crystal, system, method, remark, result
"thermal AB-cycle ALD of Al3Sc (A = ScBr3, B = Al(C2H5)3) on Al/Sc-terminated Al3Sc(111)", "doses: 10 Pa for 2 s then 100 Pa for 10 s, with 5 s purges", a mean-field microkinetic model on RPBE//rev-vdW-DF2 (worse than guessing on published processes), "this model missed its lab check; no growth of Al3Sc; that may be false, as this functional puts deposition too far uphill; not yet steady", net Al loading per cycle at T = 200 °C 0.00 atoms/nm²; net Sc loading per cycle at T = 200 °C 0.0076 atoms/nm²; net Al loading per cycle at T = 300 °C 0.028 atoms/nm²; net Sc loading per cycle at T = 300 °C 0.0093 atoms/nm²; net Al loading per cycle at T = 400 °C 0.050 atoms/nm²; net Sc loading per cycle at T = 400 °C 0.024 atoms/nm²
"thermal ALD of CuAl2 on Al-terminated θ-CuAl2(001) from Cu(hfac)2, then AlH(CH3)2", "doses: 10 Pa for 2 s then 100 Pa for 10 s, with 5 s purges, hfac: hexafluoroacetylacetonate", a mean-field microkinetic model on optB88-vdW//rev-vdW-DF2 (worse than guessing on published processes), "this model missed its lab check; the precursor already loosens a ligand as it lands; the model has no sink for the precursor's carbon, so any that stays limits growth; saturation is unsure, as dense layers rebuild the surface; the cycles deposit an excess of the co-reactant's metal, off the film's composition, with solid Al2O3 favoured; the co-reactant alone keeps depositing its own metal", net Al loading per cycle at T = 400 °C 25000 atoms/nm²; net Cu loading per cycle at T = 400 °C 0.91 atoms/nm²
"thermal ALD of TiAl on Al-terminated γ-TiAl(110) from Ti(C6H6)2, then Al(CH3)3", "doses: 10 Pa for 2 s then 100 Pa for 10 s, with 5 s purges", a mean-field microkinetic model on RPBE//rev-vdW-DF2 (worse than guessing on published processes), "this model missed its lab check; the model has no sink for the precursor's carbon, so any that stays limits growth; saturation is unsure, as dense layers rebuild the surface; no growth of TiAl, with solid TiC favoured; that may be false, as this functional puts deposition too far uphill", net Al loading per cycle at T = 100 °C 0.00 atoms/nm²; net Ti loading per cycle at T = 100 °C 0.00 atoms/nm²
thermal atomic layer deposition of NiAl on the Al/Ni-terminated NiAl(110) surface with Ni(CH2CHCH2)2 followed by Al(N(CH3)2)3 and finally H2, "doses: 10 Pa for 2 s then 100 Pa for 10 s then 100 Pa for 10 s, with 5 s purges", a mean-field microkinetic model on rev-vdW-DF2 (worse than guessing on published processes), "this model missed its lab check; growth from the precursor alone may be false; the model has no sink for the precursor's carbon, so any that stays limits growth; self-limited growth, off the film's composition, with solid C favoured", net Al loading per cycle at T = 200 °C 2.3 atoms/nm²; net Ni loading per cycle at T = 200 °C 1.6 atoms/nm²
"thermal AB-cycle ALD of IrAl (A = Ir(CH2CHCH2)(CO)3, B = Al(CH3)3) on Al/Ir-terminated IrAl(110)", "doses: 10 Pa for 2 s then 100 Pa for 10 s, with 5 s purges", a mean-field microkinetic model on RPBE//rev-vdW-DF2 (worse than guessing on published processes), "this model missed its lab check; growth from the precursor alone may be false; the model has no sink for the precursor's carbon, so any that stays limits growth; no growth of IrAl, with solid C favoured; that may be false, as this functional puts deposition too far uphill", net Al loading per cycle at T = 100 °C 0.00 atoms/nm²; net Ir loading per cycle at T = 100 °C 0.00 atoms/nm²; net Al loading per cycle at T = 200 °C 0.00 atoms/nm²; net Ir loading per cycle at T = 200 °C 0.00 atoms/nm²
thermal ALD Al3Ta film deposited on the Al-terminated Al3Ta(110) substrate by dosing Ta(CH3)3Cl2 before Al(CH3CH(CH2)CH3)3 in each cycle, "doses: 10 Pa for 2 s then 100 Pa for 10 s, with 5 s purges", a mean-field microkinetic model on RPBE//rev-vdW-DF2 (worse than guessing on published processes), "this model missed its lab check; growth from the precursor alone may be false; the model has no sink for the precursor's carbon, so any that stays limits growth; saturation is unsure, as dense layers rebuild the surface; no growth of Al3Ta; that may be false, as this functional puts deposition too far uphill", net Al loading per cycle at T = 100 °C 0.00 atoms/nm²; net Ta loading per cycle at T = 100 °C 0.00 atoms/nm²; net Al loading per cycle at T = 200 °C 0.00 atoms/nm²; net Ta loading per cycle at T = 200 °C 0.00 atoms/nm²; net Al loading per cycle at T = 300 °C 0.00 atoms/nm²; net Ta loading per cycle at T = 300 °C 0.00 atoms/nm²
"thermal ALD of Al3Ti on Al-terminated Al3Ti(110) from Ti(C6H6)2, then Al(CH3)3", "doses: 10 Pa for 2 s then 100 Pa for 10 s, with 5 s purges", a mean-field microkinetic model on r²SCAN+rVV10//rev-vdW-DF2 (worse than guessing on published processes), "this model missed its lab check; the model has no sink for the precursor's carbon, so any that stays limits growth; saturation is unsure, as dense layers rebuild the surface; no growth of Al3Ti, with solid C favoured; that may be false, as this functional puts deposition too far uphill; the co-reactant alone keeps depositing its own metal; not yet steady", net Al loading per cycle at T = 300 °C 0.80 atoms/nm²; net Ti loading per cycle at T = 300 °C 0.00 atoms/nm²
Ru3(CO)12/AlCl3/H2 thermal ALD of RuAl (dosed in that order) on Al-terminated RuAl(100), "doses: 10 Pa for 2 s then 100 Pa for 10 s then 100 Pa for 10 s, with 5 s purges", a mean-field microkinetic model on optB88-vdW//rev-vdW-DF2 (worse than guessing on published processes), "this model missed its lab check; growth from the precursor alone may be false; the model has no sink for the precursor's carbon, so any that stays limits growth; no growth of RuAl, with solid C favoured; that may be false, as this functional puts deposition too far uphill", net Al loading per cycle at T = 100 °C 0.00 atoms/nm²; net Ru loading per cycle at T = 100 °C 0.00 atoms/nm²; net Al loading per cycle at T = 200 °C 0.00 atoms/nm²; net Ru loading per cycle at T = 200 °C 0.00 atoms/nm²
"three-step thermal ALD of CoAl on the Al/Co-terminated (110) surface of CoAl with Co(acac)3, AlCl3 and H2 pulsed in that order", "doses: 10 Pa for 2 s then 100 Pa for 10 s then 100 Pa for 10 s, with 5 s purges, acac: acetylacetonate", a mean-field microkinetic model on rev-vdW-DF2 (worse than guessing on published processes), "this model missed its lab check; the model has no sink for the precursor's carbon, so any that stays limits growth; no growth of CoAl, with solid Al2O3 favoured; that may be false, as this functional puts deposition too far uphill", net Al loading per cycle at T = 100 °C 0.00 atoms/nm²; net Co loading per cycle at T = 100 °C 0.00 atoms/nm²; net Al loading per cycle at T = 200 °C 0.00 atoms/nm²; net Co loading per cycle at T = 200 °C 0.00 atoms/nm²
thermal atomic layer deposition of RhAl on the Al/Rh-terminated RhAl(110) surface with Rh(CH2CHCH2)(CO)2 followed by Al(N(CH3)2)3 and finally H2, "doses: 10 Pa for 2 s then 100 Pa for 10 s then 100 Pa for 10 s, with 5 s purges", a mean-field microkinetic model on RPBE//rev-vdW-DF2 (worse than guessing on published processes), "this model missed its lab check; the model has no sink for the precursor's carbon, so any that stays limits growth; self-limited growth, off the film's composition", net Al loading per cycle at T = 300 °C 0.00 atoms/nm²; net Rh loading per cycle at T = 300 °C 4.9 atoms/nm²